{"formula": "ferroelectric o-phase (Pca21) Hf0.5Zr0.5O2 (001) layer between two grounded Ta-terminated TaN (111) contacts", "case": "8 cation planes thick, ordered alloy, rock-salt TaN strained to fit the film, abrupt single-domain model, polarization counted from cubic fluorite, with 1 O removed for each outermost cation at its top interface, polarized toward the top interface, at the interface that the polarization points away from", "xc": "r2SCAN+rVV10", "remark": "not checked against measurements; an electrode reconstructed", "areal density of Hf(film)–Ta(electrode) contacts [per nm²]": 13.9, "d_min(Hf_film–Ta_electrode) [Å]": 2.94, "average Hf(film)–Ta(electrode) contact distance [Å]": 3.52}